Computed values

slab model of the orthorhombic Pca21 Hf₀.₅Zr₀.₅O₂ (111) surface (free-standing, 5 cation layers), polar axis c, Hf and Zr in alternate planes, with 1 × (O replaced by N on the positive face and O replaced by F on the negative face) per 45 Å² cell by r²SCAN+rVV10 (remark: not checked against measurements) => surface excess stress parallel to the cell edge of length 7.14 Å (positive values indicate tension) 3.84 N/m, τ_⊥ (surface stress normal to the 7.14 Å cell edge, tension positive) 3.37 N/m, shear surface stress along the 7.14 Å cell edge (absolute value) 0.37 N/m